Calculated properties

Calculations on AlAs$_2$Zr$_6$ [P-62m, hexagonal] with HISS yield a density of states within about 0.4 eV of the Fermi level of 0.268 states/eV per atom. With DFT (r2SCAN), we obtain for ordered Cd$_{0.25}$Zn$_{0.75}$S$_{0.75}$Se$_{0.25}$ [Amm2, orthorhombic] a lattice constant a of 3.918 Å, a lattice constant b of 7.934 Å and a lattice constant c of 11.18 Å. Calculations on BaCd$_2$Cs$_2$Se$_4$ [C2/m, monoclinic] with DFT (r2SCAN) (remark: doubtful) yield a hole mass (harmonic mean over directions) of 1.132 m_e. Calculations on Mg$_2$N$_2$Zn(100) surface [C2/m, monoclinic] (13.9 Å thin film) with DFT (r2SCAN) yield a computed band gap of 0.88 eV. With hybrid DFT (HSE06), we obtain for the (11-20) surface of LaYAsSb [R3m] (4.3 Å film) (remark: doubtful: it includes the strain energy of another functional's geometry) a surface energy of 0.90 J/m2. With hybrid DFT (HSE06), we obtain for a neutral Hf-site vacancy (VHf) (site 2 of 3) in ordered Hf$_{0.6}$Zr$_{0.4}$N [Cm, monoclinic] (simulation box of 30 atoms) a density of states within about 0.4 eV of the Fermi level of 0.243 states/eV per atom. With hybrid DFT (HSE06), we obtain for Ni$_2$Si$_2$Zr(100) surface [P4/nmm, tetragonal] (3.8 Å thin film) a work function of 4.42 eV. With DFT (r2SCAN), we obtain for a neutral N interstitial ($\mathrm{N_{i}}$) in Ir$_4$SrZn$_8$ [C2/m, monoclinic] (simulation box of 26 atoms) a largest shift of a host atom of 0.185 Å. Calculations on the (110) surface of VMn2As [Fm-3m] (8.0 Å film) with DFT (PBEsol) (remark: doubtful) yield a net moment of 0.26 μB/atom. Calculations on FeNbNi$_2$(100) surface [I4/mmm, tetragonal] (7.2 Å thin film) with DFT (PBEsol) yield a mean distance to the nearest neighbour of 2.445 Å, a distance between the film's outermost nuclei of 5.480 Å and a shortest distance between two atoms of 2.373 Å. With DFT (PBEsol), we obtain for Fe$_2$O$_6$SrZr(010) surface [Pmn2$_1$, orthorhombic] (11.0 Å thin film) (remark: not the ground state) a net moment of 0.66 μB/atom. With DFT (r2SCAN), we obtain for ordered ZnSe$_{0.75}$Te$_{0.25}$ [I-42m, tetragonal] a hole mass (harmonic mean over directions) of 0.267 m_e, a shear modulus (Hill average) of 29.36 GPa, a Young's modulus (Hill average) of 75.99 GPa, an elastic constant C11 of 86.16 GPa, an elastic constant C12 of 49.18 GPa and an elastic constant C13 of 49.29 GPa. Calculations on Co$_3$Ru$_3$TaTi [Pm, monoclinic] with DFT (r2SCAN) yield a mean distance from Co to its 12 nearest neighbours of 2.627 Å and a mean distance from Ru to its 12 nearest neighbours of 2.641 Å. Calculations on BiGaSe$_3$(010) surface [P2$_1$/m, monoclinic] (15.6 Å thin film) with DFT (LDA) (remark: doubtful: it includes the strain energy of another functional's geometry) yield a surface energy of 0.21 J/m2. With hybrid DFT (HSE06), we obtain for Ga$_3$Mg$_4$Pt$_2$(001) surface [C2/m, monoclinic] (10.9 Å thin film) (remark: doubtful) a density of states within about 0.2 eV of the Fermi level of 0.330 states/eV per atom. With hybrid DFT (HSE06), we obtain for Cr-site Nb (NbCr) in CrF$_2$O$_2$ [P2$_1$/c, monoclinic] (1-in-8 replacement) a net spin moment of the cell of 1 μB and a largest spin moment on one atom of 0.571 μB. With vdW-DF-cx, we obtain for In-site Ni (NiIn) (6-fold site) in In$_3$Pd$_2$ [P-3m1, trigonal] (1-in-18 replacement) a density of states within about 0.4 eV of the Fermi level of 0.455 states/eV per atom. Calculations on a neutral Hf-site vacancy (VHf) in ordered Hf$_{0.5}$Ti$_{0.5}$Ir$_2$Zn [P4/mmm, tetragonal] (32-atom cell, μ$_i$ = μ$_i$(pure element)) with hybrid DFT (HSE06) (remark: doubtful: it includes the strain energy of another functional's geometry) yield a defect formation energy of 6.10 eV. Calculations on AgAlCo [I4mm, tetragonal] with DFT (LDA) yield a density of states within about 0.2 eV of the Fermi level of 0.488 states/eV per atom and a mean Fermi velocity of 4.308 10⁵ m/s. Calculations on Na$_2$O$_4$PTl(100) surface [I-42m, tetragonal] (8.4 Å thin film) with HISS+SOC yield a computed smallest direct gap of 3.541 eV. Calculations on AgCuW(110) surface [I4mm, tetragonal] (13.5 Å thin film) with SCAN+rVV10 yield a density of states within about 0.2 eV of the Fermi level of 0.616 states/eV per atom. Calculations on ordered In$_{0.2}$Ga$_{0.8}$P$_{0.8}$As$_{0.2}$ [R3m, rhombohedral] with DFT (PBEsol) yield a computed band gap of 0.91 eV. Calculations on O-site S (SO) (6-fold site) in BaMgO$_2$ [P4/nmm, tetragonal] (1-in-16 replacement) with DFT (r2SCAN) yield a lattice constant a of 3.970 Å, a lattice constant c of 7.978 Å, a mean distance from the doped site to its nearest neighbour of 2.395 Å and a change in volume per atom of 4.104 %. Calculations on GeMn$_6$N$_2$Zn [P4/mmm, tetragonal] with r2SCAN+rVV10 yield a density of states within about 0.4 eV of the Fermi level of 0.524 states/eV per atom, a spin polarisation near the Fermi level of -52.43 % and a largest spin moment on one atom of 3.268 μB.